Compound	Symmetry	System	Theory	Net spin moment of the cell [μB]	Largest spin moment on one atom [μB]
Ni₂Y₂O₇	Fd3̄m, No. 227	N incorporated on the O sublattice (next to 2 Ni), 1 in 28	r²SCAN+rVV10	1	0.748